Simulation summary

Formula  Symmetry  System  lab value  Theory  Remark  Heat of formation [eV per atom]
GeSi9C2  Cm, No. 8  -  -  PBEsol  -  0.19
alpha-Ga2O3  R-3c, No. 167  -  Ga2O3 (monoclinic, C2/m): formation enthalpy = -1089.1 kJ/mol (298 K)  SevenNet-0 (machine-learned potential)  -  -1.85
Cr3Mn3Ir2  P-6m2, No. 187  -  -  PBEsol  doubtful: it includes the strain energy of another functional's geometry  -0.08
TiNb3Ru8Al4  R-3m, No. 166  -  -  PBE  -  -0.67
LaY3O6  R-3  R3 order with 12% unlike pairs  -  r²SCAN  doubtful: it includes the strain energy of another functional's geometry  -3.83
Na2TaNbO6  P4/m, No. 83  -  -  PBEsol  -  -2.64
WMoSe4  Cc  -  -  r2SCAN+rVV10  doubtful: it includes the strain energy of another functional's geometry  -0.67
K2Na3F5  I4/mmm, No. 139  -  -  PBEsol  -  -2.66
NbN  P6_3mc, No. 186  -  NbN (ε, hexagonal, P63/mmc): formation enthalpy = -234 kJ/mol  AM05  -  -0.99
TiTaNb4N6  P3m1, No. 156  -  -  LDA  doubtful: it includes the strain energy of another functional's geometry  -1.60
MnFe2CoNi8  Pmm2, No. 25  -  -  PET-OMat-S (machine-learned potential)  -  -0.09
LiSbS2  C2/c, No. 15  -  -  PBEsol  -  -0.74
GaB3N2Sb2  R3m, No. 160  -  -  vdW-DF-C09  doubtful: it includes the strain energy of another functional's geometry  0.15
CuZn5O6  P3m1, No. 156  -  -  WC  doubtful: it includes the strain energy of another functional's geometry  -1.36
HgBe4Te5  I-4, No. 82  -  -  vdW-DF-cx  doubtful: it includes the strain energy of another functional's geometry  -0.30
PtNiGeSi  P2_1/m, No. 11  -  -  PET-OMat-S (machine-learned potential)  -  -0.47